[r2SCAN+rVV10//rev-vdW-DF2] the reaction Al(CH3)2* + RuCl4* → Al(CH3)2Cl* + RuCl3* on Al-terminated RuAl(100) (remark: the same calculation in rev-vdW-DF2 missed its lab check): activation energy Ea (reference: reactants adsorbed separately) = 0.26 eV
[ωB97X-D3(BJ)] gaseous Nb(O)H3⁺, doublet, rearranged, cation of: trihydridooxoniobium: Hirshfeld partial charge on niobium = 1.16 e, Hirshfeld partial charge on oxygen = -0.25 e, least positive hydrogen partial atomic charge (Hirshfeld) = -0.09 e, maximum Hirshfeld atomic charge q_max(H) = 0.10 e, Hirshfeld ρs(Nb) = 0.95, Hirshfeld ρs(O) = -0.04
[r2SCAN+rVV10] InMe3 adsorbed on amorphous Al2O3 with 7.2 OH per nm², coverage 0.90 per nm², intact (remark: one small patch, and a learned potential made the glass; the surface is metastable, as it has a lower form; at best metastable, as a reacted form is lower in r2SCAN+rVV10; a bond of the surface opens): closest bonding distance of adsorbate In to surface O = 2.29 angstrom, largest change in In-C bond length on adsorption = 0.028 angstrom
[HSE06-D3(BJ)//r2SCAN+rVV10] hydroxylated α-cristobalite SiO2(101) with 4.9 single silanols per nm², reaction O-H* + SiMe3(NMe2) + NH3 → O-SiMe3* + HNMe2 + NH3 (first ligand exchange), 1.63 nm² cell (remark: r2SCAN+rVV10 missed its lab check on barriers; the saddle covers only part of the step): activation barrier relative to the adsorbed state = 0.96 eV, transition-state energy relative to the separated reactants = -0.70 eV, reverse barrier from the adsorbed products = 1.59 eV, overall activation energy, largest rise from any state to a later one, with desorption included = 1.30 eV